First-principles data

When CMgTa$_3$ (space group No. 221) is calculated with r2SCAN meta-GGA, the E$_f$ is 0.0 eV per atom.
We ran HSE06 hybrid DFT on Ca$_2$Cu$_3$Ga (space group No. 8) and found that its E$_f$ is -0.2 eV per atom.
When Ba2YLuO5 (space group P1) is calculated with r2SCAN+D3(BJ)-ATM, the E$_f$ is -3.4 eV per atom.
We ran optB88-vdW on Pb5Se4Te (space group R-3m) (remark: doubtful: it includes the strain energy of another functional's geometry) and found that its E$_f$ is -0.6 eV per atom.
We ran SOGGA on Cd$_5$SSe$_3$Te (space group No. 107) and found that its E$_f$ is -0.4 eV per atom.
In the lab, Ca2SiO4 (monoclinic, P21/c) shows a formation enthalpy of -2255.2 kJ/mol (298 K). When dicalcium silicate (space group No. 70) is calculated with r2SCAN meta-GGA, the E$_f$ is -3.3 eV per atom.
In the lab, As2S3 (α, orpiment, P21/c) shows a formation enthalpy of -85.8 kJ/mol (298.15 K). When anorpiment (arsenic trisulfide) is calculated with rVV10, the E$_f$ is -0.2 eV per atom.
When WMo2S5Se (space group P3m1) is calculated with RPA@r2SCAN, the E$_f$ is -1.0 eV per atom.
We ran r2SCAN meta-GGA on AsPbSbZn (space group No. 9) and found that its E$_f$ is -0.1 eV per atom.
We ran DFT-LDA on Al$_4$Ir$_2$Ti (space group No. 166) (remark: doubtful: it includes the strain energy of another functional's geometry) and found that its E$_f$ is -0.8 eV per atom.
We ran r2SCAN meta-GGA on C$_4$Ge$_2$NbSi$_5$ (space group No. 156) and found that its E$_f$ is 0.2 eV per atom.
We ran HSE06 hybrid DFT on GeHfSe$_8$Si$_2$ (space group No. 35) and found that its E$_f$ is -0.3 eV per atom.
We ran vdW-DF-cx on Cd$_2$Mg$_3$Te$_6$Zn (space group No. 1) and found that its E$_f$ is -0.6 eV per atom.
We ran MS0 on BeBiO$_3$ (space group No. 146) and found that its E$_f$ is -1.4 eV per atom.
We ran DFT-LDA on AgCu2SbTe4 (space group I-42m) (remark: doubtful: it includes the strain energy of another functional's geometry) and found that its E$_f$ is 0.0 eV per atom.
When CaCuIrLa (space group No. 38) is calculated with MS1, the E$_f$ is -0.4 eV per atom.